Calculated properties

## monoclinic HfO2 (P21/c), Mg on Hf's site next to W on Hf's site, in its lowest form at each charge
DD-r²SCAN results
remark: not checked against measurements
transition level above valence band (0/-1): 3.65 eV
pressure coefficient of the transition level's height above the valence band (0/-1): 20 meV/GPa
pressure coefficient of the transition level's depth below the conduction band (0/-1): -12 meV/GPa

## MgO, O self-interstitial (Oᵢ), net spin 1 μB at charge -1 and 0 μB at charge -2
HISS results
remark: one charge is never the lowest (negative U); this method missed its lab check
transition level above valence band (-1/-2): 5.29 eV
transition level below conduction band (-1/-2): 2.52 eV

## β-Si3N4 (P63/m), Hf on Si's site next to Mg on Si's site, net spin 1 μB at charge -1 and 0 μB at charge -2
r2SCAN meta-GGA results
remark: this method missed its lab check
transition level above valence band (-1/-2): 1.02 eV
transition level below conduction band (-1/-2): 3.97 eV

## zinc-blende AlAs (F-43m), Te on As's site next to a vacancy of Al, in its lowest form at each charge
HSE06 hybrid DFT results
remark: not checked against measurements
transition level above valence band (-1/-2): 1.07 eV
pressure coefficient of the transition level's height above the valence band (-1/-2): -10 meV/GPa
pressure coefficient of the transition level's depth below the conduction band (-1/-2): -11 meV/GPa

## single Au atom adsorbed on a free-standing 2H-WSe₂ monolayer at +4% biaxial strain
r²SCAN+rVV10 with spin–orbit coupling results
remark: such values missed their lab check
transition level above valence band (+1/0): -0.05 eV
transition level below conduction band (+1/0): 1.02 eV
transition level relative to the vacuum level (+1/0): -5.32 eV
transition level above valence band (0/-1): 1.19 eV
transition level below conduction band (0/-1): -0.23 eV
transition level relative to the vacuum level (0/-1): -4.07 eV

## α-As₂Te₃, Nb replacing As (NbAs), on the 4i site with 6 Te neighbours at a mean 2.87 Å
DD-RSH-CAM results
remark: not converged with the cell's size; spin-orbit coupling matters here, and is left out; less sure for a partly filled d or f shell; a charge may not be stable; this method missed its lab check
transition level above valence band (+1/-2): 0.51 eV
transition level below conduction band (+1/-2): 0.10 eV

## GaN, Mn replacing Ga paired with a N vacancy defect (MnGa–VN), in its lowest form at each charge
DD-r²SCAN results
remark: not checked against measurements
transition level above valence band (+1/0): 1.01 eV
pressure coefficient of the transition level's height above the valence band (+1/0): 3 meV/GPa
pressure coefficient of the transition level's depth below the conduction band (+1/0): 34 meV/GPa

## α-quartz SiO₂, Mg replacing Si paired with an O vacancy defect (MgSi–VO), net spin 0 μB at charge +2 and 1 μB at charge +1, in a metastable form at charge +1
r2SCAN meta-GGA results
remark: it has rearranged away from the named sites; an unsure charge correction; this method missed its lab check
transition level above valence band (+2/+1): 0.66 eV
transition level below conduction band (+2/+1): 5.95 eV

## zeta-Nb₂O₅, Br replacing O (BrO), on the 4e site with 2 Nb neighbours at a mean 1.93 Å
DD-RSH-CAM results
remark: this method missed its lab check
transition level above valence band (+1/0): 4.33 eV
transition level below conduction band (+1/0): 0.49 eV

## alpha-Al₂O₃, C replacing O (CO), net spin 1 μB at charge +5 and 0 μB at charge +4, in a metastable form at charge +4
HISS results
remark: it has rearranged away from the named sites; one charge is never the lowest (negative U); the same atoms are lower as another defect; an unsure charge correction; this method missed its lab check
transition level above valence band (+5/+4): 1.29 eV
transition level below conduction band (+5/+4): 8.16 eV

## ferroelectric TaLiO₃, Pd interstitial defect (Pdᵢ)
G0W0@r²SCAN + r²SCAN relaxation energies results
remark: a lower state may be missing; less sure for a partly filled d or f shell; a charge may not be stable; the host's gap is unsure; the guest may have taken a host atom's site; not converged with the cell's size; not checked against measurements
transition level above valence band (+1/0): 3.85 eV

## alpha-As₂Se₃, K replacing As (KAs), on the 4e site with 3 Se neighbours at a mean 2.42 Å
r²SCAN+rVV10 with HSE06 band edges results
transition level above valence band (0/-2): 1.27 eV
transition level below conduction band (0/-2): 0.72 eV

## zinc-blende ZnSe (F-43m), Se on Zn's site, net spin 1 μB at charge +1 and 0 μB at charge 0
r2SCAN meta-GGA results
remark: this method missed its lab check
transition level above valence band (+1/0): 0.30 eV
transition level below conduction band (+1/0): 1.57 eV

## In4AsP3 (P-43m), interstitial Fe, an ordered alloy
r²SCAN+rVV10 with HSE06 band edges results
remark: a lower state may be missing; less sure for a partly filled d or f shell
transition level above valence band (+2/+1): 0.51 eV
transition level below conduction band (+2/+1): 0.64 eV

## ordered In₀.₂₅Al₀.₇₅P (P4̄3m, #215), Co interstitial defect (Coᵢ), an ordered alloy
HSE06 hybrid DFT results
remark: a lower state may be missing; less sure for a partly filled d or f shell; the host's gap may be too narrow; this method missed its lab check
transition level above valence band (+2/+1): 0.53 eV
transition level below conduction band (+2/+1): 1.87 eV
transition level above valence band (+1/0): 1.94 eV
transition level below conduction band (+1/0): 0.46 eV

## cubic Y₂O₃, K replacing Y (KY), on the 8a site with 6 O neighbours at a mean 2.28 Å
DD-RSH-CAM results
remark: a charge may not be stable; the host's gap may be too wide
transition level above valence band (0/-1): 2.24 eV
transition level below conduction band (0/-1): 4.84 eV
transition level above valence band (-1/-2): 2.46 eV
transition level below conduction band (-1/-2): 4.62 eV

## ordered AlSb₀.₅As₀.₅ (P4̄m2, #115), C interstitial defect (Cᵢ), an ordered alloy
DD-RSH-CAM results
remark: a lower state may be missing; spin-orbit coupling matters here, and is left out; this method missed its lab check
transition level above valence band (+1/0): 0.23 eV
transition level below conduction band (+1/0): 1.20 eV
transition level above valence band (0/-1): 0.97 eV
transition level below conduction band (0/-1): 0.45 eV

## ZnO, Cu replacing Zn paired with S replacing O (CuZn–SO), in its lowest form at each charge
DD-r²SCAN results
remark: not checked against measurements
transition level above valence band (+1/0): 0.90 eV
pressure coefficient of the transition level's height above the valence band (+1/0): -6 meV/GPa
pressure coefficient of the transition level's depth below the conduction band (+1/0): 21 meV/GPa

## ordered Hf₀.₅Zr₀.₅O₂ (Pc, #7), La replacing Hf paired with N replacing O (LaHf–NO), an ordered alloy, in its lowest form at each charge
DD-r²SCAN results
remark: not checked against measurements
transition level above valence band (+2/0): 2.22 eV
pressure coefficient of the transition level's height above the valence band (+2/0): -8 meV/GPa
pressure coefficient of the transition level's depth below the conduction band (+2/0): 21 meV/GPa

## interstitial B inside the layer in free-standing monolayer InSe
r²SCAN+rVV10 with spin–orbit coupling results
remark: the same atoms are lower as another defect; such values missed their lab check
transition level above valence band (+1/0): 1.08 eV
transition level below conduction band (+1/0): 0.97 eV
transition level relative to the vacuum level (+1/0): -5.16 eV
transition level above valence band (0/-1): 1.58 eV
transition level below conduction band (0/-1): 0.46 eV
transition level relative to the vacuum level (0/-1): -4.66 eV

## rock-salt PbS, Ir replacing Pb (IrPb)
HSE06 + a hydrogenic model with r²SCAN's band mass results
remark: spin-orbit coupling matters here, and is left out; less sure for a partly filled d or f shell; this method missed its lab check
transition level above valence band (+1/0): 0.80 eV
transition level below conduction band (+1/0): 0.00 eV

## C-type Dy₂O₃, Pt interstitial defect (Ptᵢ)
DD-RSH-CAM results
remark: a lower state may be missing; spin-orbit coupling matters here, and is left out; less sure for a partly filled d or f shell; a charge may not be stable; the host's gap may be too wide; this method missed its lab check
transition level above valence band (+4/+3): 2.26 eV
transition level below conduction band (+4/+3): 4.47 eV
transition level above valence band (+3/+2): 2.30 eV
transition level below conduction band (+3/+2): 4.43 eV
transition level above valence band (-2/-3): 6.50 eV
transition level below conduction band (-2/-3): 0.22 eV

## zinc-blende Si₀.₅Ge₀.₅, Nb replacing Si (NbSi), an ordered alloy, in its lowest form at each charge
DD-r²SCAN results
remark: not checked against measurements
transition level above valence band (+1/0): 0.00 eV
pressure coefficient of the transition level's height above the valence band (+1/0): 53 meV/GPa
pressure coefficient of the transition level's depth below the conduction band (+1/0): -70 meV/GPa

## rutile GeO2 (P42/mnm), Cu on Ge's site, net spin 4 μB at charge +1 and 3 μB at charge 0
DD-r²SCAN results
transition level above valence band (+1/0): 0.73 eV
transition level below conduction band (+1/0): 4.27 eV